formula, space group, system, functional, remark, result
Si, Fd-3m, "Li on an interstitial site at the Shockley partial with a 90° angle between Burgers vector and dislocation line, Burgers vector 1/6⟨112⟩, line along ⟨110⟩, glide plane (111), core structure: glide set, with the double-period reconstruction, one defect per 15.4 Å of line", HSE06 on r²SCAN geometries, the same calculation in r2SCAN missed its lab check, "defect–dislocation interaction energy, attraction counted as positive, Fermi energy 0.09 eV above the valence band edge 0.30 eV; defect–dislocation interaction energy, attraction counted as positive, Fermi energy 0.97 eV above the valence band edge 0.30 eV"
InP, F-43m, "undissociated screw dislocation with interstitial Cu at its core,, Burgers vector 1/2⟨110⟩, line along ⟨110⟩, core structure: glide set, reconstructed with a double period, one defect per 16.7 Å of line", HSE06 on r²SCAN geometries, "the same calculation in r2SCAN missed its lab check in Si; the core shifts or is rebuilt, so it depends on the defects' spacing", "defect–dislocation binding energy for q = +1, positive for attraction 0.87 eV"
SiC, P6₃mc, "O_C at the Si core of the vacancy-type Frank partial, 4H polytype, b = 1/4[0001], line direction ⟨11-20⟩, fault plane (0001), lowest-energy core found, one defect every 12.3 Å along the line", HSE06 on r²SCAN geometries, the same calculation in r2SCAN missed its lab check in Si, "binding energy to the dislocation (positive = attractive) for a mid-gap Fermi level, charge state 0 at the core and +2 in the bulk 1.49 eV; defect–dislocation binding energy for q = +2, positive for attraction 0.78 eV; defect–dislocation binding energy for q = +1, positive for attraction 1.90 eV; defect–dislocation binding energy for q = 0, positive for attraction 2.80 eV"
AlN, P63mc, "V on Al's site at the threading screw (c-type) dislocation, Burgers vector [0001], line along [0001], lowest core structure found, one defect per 10.0 Å of line", dielectric-dependent r²SCAN hybrid on r²SCAN geometries, the same calculation in r2SCAN missed its lab check in Si, "defect–dislocation binding energy for q = 0, positive for attraction 1.42 eV"